Computed values

HSE gives Mg$_2$Co$_2$O(OH)$_7$ (Pm) a band gap by HSE06 of 3.78 eV.